DFT results

## reaction Ru(cymene)(chd)(g) + 5 CH3CH(CH3)OH(g) → Ru(s) + 5 CH3C(CH3)O(g) + 8 C2H4(g), chd: 1,3-cyclohexadiene, cymene: p-cymene
rev-vdW-DF2 results
remark: this method missed its lab check, putting depositions too far uphill
electronic contribution to the reaction energy: 6.63 eV
reaction Gibbs energy at 200 °C with all gaseous species at partial pressures of 1 bar: -0.34 eV
reaction Gibbs energy at 300 °C with all gaseous species at partial pressures of 1 bar: -1.62 eV
reaction Gibbs energy at 400 °C with all gaseous species at partial pressures of 1 bar: -2.88 eV

## reaction MoCp(CO)2(NO)(g) + 1/2 CH3CH(CH3)OH(g) → Mo(s) + 1/2 CpH(g) + 1/2 CH3C(CH3)O(g) + 5/8 CH2CHCCH(g) + 3/2 CO2(g) + 1/2 HCN(g) + 1/4 N2(g)
optB88-vdW//rev-vdW-DF2 results
remark: this method missed its lab check, putting depositions too far uphill
electronic contribution to the reaction energy: 0.90 eV
reaction Gibbs energy at 200 °C with all gaseous species at partial pressures of 1 bar: -0.95 eV
reaction Gibbs energy at 300 °C with all gaseous species at partial pressures of 1 bar: -1.31 eV
reaction Gibbs energy at 400 °C with all gaseous species at partial pressures of 1 bar: -1.66 eV

## reaction Ti(N(CH3)2)3Cp(g) + (CH3)3CNH2(g) → TiN(s) + CpH(g) + CH3C(CH2)CH3(g) + 3 CH3NCH2(g) + 5/2 H2(g)
r2SCAN+rVV10//rev-vdW-DF2 results
remark: this method missed its lab check, putting depositions too far uphill
electronic contribution to the reaction energy: 4.27 eV
reaction Gibbs energy at 200 °C with all gaseous species at partial pressures of 1 bar: -0.44 eV
reaction Gibbs energy at 300 °C with all gaseous species at partial pressures of 1 bar: -1.24 eV
reaction Gibbs energy at 400 °C with all gaseous species at partial pressures of 1 bar: -2.04 eV

## reaction Hf(N(CH3)2)4(g) + SiH3Cl(g) → HfSi(s) + 4 CH3NCH2(g) + 3 H2(g) + HCl(g)
r2SCAN+rVV10//rev-vdW-DF2 results
remark: this method missed its lab check, putting depositions too far uphill
electronic contribution to the reaction energy: 6.20 eV
reaction Gibbs energy at 200 °C with all gaseous species at partial pressures of 1 bar: 1.68 eV
reaction Gibbs energy at 300 °C with all gaseous species at partial pressures of 1 bar: 0.88 eV
reaction Gibbs energy at 400 °C with all gaseous species at partial pressures of 1 bar: 0.08 eV

## reaction 1/2 [Cu(iPr-amd)]2(g) → Cu(s) + CH3CH(CH3)NC(CH3)NC(CH3)CH3(g) + 1/2 H2(g), iPr-amd: N,N'-diisopropylacetamidinate
optB88-vdW//rev-vdW-DF2 results
remark: this method missed its lab check, putting depositions too far uphill
electronic contribution to the reaction energy: 0.55 eV
reaction Gibbs energy at 200 °C with all gaseous species at partial pressures of 1 bar: -0.48 eV
reaction Gibbs energy at 300 °C with all gaseous species at partial pressures of 1 bar: -0.66 eV
reaction Gibbs energy at 400 °C with all gaseous species at partial pressures of 1 bar: -0.84 eV

## reaction 5 Mo(N(CH3)2)4(g) + Si3H8(g) → Mo5Si3(s) + 14 HN(CH3)2(g) + 6 CH3NCH2(g)
RPBE//rev-vdW-DF2 results
remark: this method missed its lab check, putting depositions too far uphill
electronic contribution to the reaction energy: -7.35 eV
reaction Gibbs energy at 200 °C with all gaseous species at partial pressures of 1 bar: -17.21 eV
reaction Gibbs energy at 300 °C with all gaseous species at partial pressures of 1 bar: -19.28 eV
reaction Gibbs energy at 400 °C with all gaseous species at partial pressures of 1 bar: -21.32 eV

## reaction 3 Al(CH3CH(CH2)CH3)3(g) + Ni(CO)4(g) → NiAl3(s) + 9 CH3C(CH2)CH3(g) + 4 CO(g) + 9/2 H2(g)
RPBE//rev-vdW-DF2 results
remark: this method missed its lab check, putting depositions too far uphill
electronic contribution to the reaction energy: 5.20 eV
reaction Gibbs energy at 200 °C with all gaseous species at partial pressures of 1 bar: -5.56 eV
reaction Gibbs energy at 300 °C with all gaseous species at partial pressures of 1 bar: -7.49 eV
reaction Gibbs energy at 400 °C with all gaseous species at partial pressures of 1 bar: -9.42 eV

## W(CH3)6(g) + 3 H2(g) → W(s) + 6 CH4(g)
rev-vdW-DF2 results
remark: this method missed its lab check, putting depositions too far uphill
electronic contribution to the reaction energy: -7.24 eV
reaction Gibbs energy at 200 °C with all gaseous species at partial pressures of 1 bar: -8.08 eV
reaction Gibbs energy at 300 °C with all gaseous species at partial pressures of 1 bar: -8.34 eV
reaction Gibbs energy at 400 °C with all gaseous species at partial pressures of 1 bar: -8.58 eV